DFT results

InGaZnO₄ (indium gallium zinc oxide) (P2/m), osmium on the gallium site, cation-ordered structure, lowest-energy configuration for each charge state | DD-r²SCAN (remark: the supercell may bias an open shell's anisotropy; not checked against measurements) | biaxial strain coefficient of the formation energy ((001) plane, tensile strain positive) in charge state +3, Fermi energy at the valence-band maximum 55 meV/% | dE_f/dε (uniaxial stress ∥ [100], tensile ε > 0, q = +3, EF = E_VBM) -16 meV/%